We ran DFT-PBEsol on polar orthorhombic (Pca21) HfO2 with Be on 3.12% of the cation sites and compensating vacancies on 1.56% of the O sites (mechanically free, single SQS configuration Hf31BeO63, uniform polarization flip, spacer layers turn polar and polar layers turn into spacers) (remark: not checked against measurements; another path to the same state is lower) and found that its ferroelectric switching barrier is 82.0 meV per formula unit.
When the reaction P (adatom) + Si (top layer) → P (top layer) + Si (adatom) (an adatom's exchange into the top layer) on clean silicon (001) surface with a 2×1 reconstruction (surface supercell of 2.36 nm²) is calculated with rev-vdW-DF2//r2SCAN+rVV10 (remark: not checked against measurements; a bare dimer is flat rather than buckled in some state; a lower path may exist; a structure isn't fully relaxed; its electronic state is in doubt; the path was followed in a higher electronic state), the ΔE‡ is 1.67 eV and the backward reaction barrier is 1.24 eV.